elementary step CH2C(O)CCO* + * → CHC(O)CCO* + H* on Ir(211) | harmonic transition-state theory on rev-vdW-DF2 (remark: this method missed its lab check on barriers) | log10 of the forward rate constant in s⁻¹ (200 °C) 8.2 | log10 of the forward rate constant in s⁻¹ (300 °C) 9.2 | log10 of the forward rate constant in s⁻¹ (400 °C) 9.9 | log10 of the backward rate constant in s⁻¹ (300 °C, per site at unit coverages) 6.4
hydroxylated α-Al2O3(0001) slab bearing 15.3 bridge-bonded OH per nm², etch step *Al + *OH + HCl(g) + H2O(g) → *Al-Cl + H2O(g) + H2O(g) (HCl turning OH into H2O, with H2O as the proton's relay), 1.37 nm² surface cell | rev-vdW-DF2//r2SCAN+rVV10 (remark: not checked against measurements; a barrierless path may exist; a higher saddle may lie on the way; a lower path may exist; the saddle covers only a later part of the step; the saddle may be that of another motion) | activation barrier (from the start of the path) 0.93 eV | transition-state energy (relative to the separated reactants) -0.40 eV | overall barrier (largest rise from any state to a later one, desorption included) 1.64 eV
wurtzite AlN co-doped with Mg (33.3% of cation sites) and V (16.7% of cation sites), zero pressure, one Al24Mg16V8N48 SQS | DFT-LDA (remark: the same calculation in r2SCAN+rVV10 missed its lab check; the gap is narrow, which makes responses unsure) | optical permittivity perpendicular to c 6.47 | optical permittivity along c 7.11
Ru(acac) adsorbed on Ru(10-11), acac: acetylacetonate | RPBE//rev-vdW-DF2 (remark: the same calculation in rev-vdW-DF2 missed its lab check; close to its periodic image, so may depend on the cell's size) | formation energy (against Ru(s), CH4(g), H2O(g) and H2(g)) 6.53 eV
monoclinic HfO2 in P21/c, La on Hf's site next to a vacancy of O, charge +2, spin 1/2, on the O site with 3 Hf at a mean 2.08 Å, about C1 symmetry, nucleus: O with 3 Hf at 2.04 to 2.14 Å, 2.77 Å from the atom with the most spin | DD-PBE0 on HSE06 geometries | isotropic ¹⁷O hyperfine coupling a -6.12 MHz | axial ¹⁷O hyperfine coupling b (A∥ = a + 2b) -6.93 MHz | quadrupole coupling eQVzz/h of ¹⁷O -0.89 MHz | net spin on the atom (in its Voronoi cell) 0.039 electrons
yttrium replacing zirconium paired with a vacancy of oxygen at the 180-degree domain wall on (010) in polar orthorhombic (Pca21) ZrO2, Pbca-like DW, reversed tetragonal mode, in-register polar layers, q = +1, pair at nonpolar parent positions (0, 0, 0) and (0.25, -0.25, -0.25), O site (CN = 3), ADW = 54 Å² per pair, DW motion via the through-cation-plane O path | r2SCAN on r2SCAN+rVV10 geometries (remark: not checked against measurements; the defect partly reverses its neighbours; the defect changes its form as the wall passes; a layer can be half reversed, so the wall's places are only nominal; a lower path may be missing; uncorrected for its images' field, which can attract the wall) | barrier for the wall to step through the defect (easier direction) 1.008 eV | barrier for the wall to step through the defect (harder direction) 1.227 eV | highest overall climb for the wall to pass the defect (easier direction) 1.283 eV | highest overall climb for the wall to pass the defect (harder direction) 1.420 eV
aluminum-doped tetragonal Hf0.5Zr0.5O2 (P42/nmc), 6.25% of cation sites, with O vacancies on 1.56% (compensating) plus 1.56% (uncompensated) of O sites, zero pressure, one Hf15Zr15Al2O62 SQS | r2SCAN+rVV10 | mean Bader charge of Al 2.58 e | mean Bader charge of Hf 2.73 e | mean Bader charge of Zr 2.62 e | mean Bader charge of O -1.38 e
gas-phase ligand exchange between RuF5 and AlH3 to form RuHF4 and AlH2F | transition-state theory with Eckart tunneling on PBE0-D3(BJ)//ωB97X-D3(BJ) (remark: not checked against measurements; part of the path wasn't followed, so the barrier may be higher; overstated, as the saddle lies below the reactants; the pair may be trapped as a complex) | log10 of the rate constant in cm³ molecule⁻¹ s⁻¹ (100 °C, high-pressure limit) -9.4 | log10 of the rate constant in cm³ molecule⁻¹ s⁻¹ (200 °C, high-pressure limit) -9.5 | log10 of the rate constant in cm³ molecule⁻¹ s⁻¹ (300 °C, high-pressure limit) -9.8 | log10 of the rate constant in cm³ molecule⁻¹ s⁻¹ (400 °C, high-pressure limit) -10.1
silicon–carbon bond scission by the OH⁻ ion in water for SiC or SiCO modeled as the cluster SiF3-CH2SiH3, plus 3 explicit H2O, etchant conc. 1 M, proceeding associatively | r2SCAN-D4/SMD//B3LYP-D4 (remark: this method missed its lab check) | Gibbs energy of the reactant complex relative to the separated reactants (25 °C) 27.1 kJ/mol | Gibbs energy of the intermediate relative to the separated reactants (adduct, 25 °C) -51.2 kJ/mol | Gibbs energy of the second transition state relative to the separated reactants (Si-O forms, Si-C breaks and H transfer, 25 °C) 70.3 kJ/mol | Gibbs energy of the product complex relative to the separated reactants (25 °C) -144.4 kJ/mol
O-site N dopant in a-InGaZnO4, 3-fold O site, pre-defect distances 1.85/1.86 Å to Ga and 2.11 Å to Zn | hybrid DFT (HSE06) (remark: a learned potential made the glass; not checked against measurements, and a related check on crystals missed; a single hole may be bound too weakly; one site in one model) | transition level below conduction band (0/-1) 0.84 eV | transition level above valence band (0/-1) 1.54 eV
gas-phase reaction Sc(Me-amd)Cp2 → ScHCp2 + CH3NC(CH3)NCH2, Me-amd: N,N'-dimethylacetamidinate | CCSD(T)//PBE0-D3(BJ) (remark: not checked against measurements) | reaction enthalpy at 298 K 331.3 kJ/mol
β-N4Si3 in P63/m, (V(N) + Al(Si)) complex, charge 0, on the N site with 3 Si at 1.73 Å, atom: Si with 3 N at 1.73 to 1.75 Å, 1.7 Å from the defect | HSE06 ΔSCF on r2SCAN geometries (remark: such values missed their lab check; the frozen core may make Si's shifts 10 to 20% too large) | core-level Si 2p binding-energy shift (relative to the perfect crystal) 0.02 eV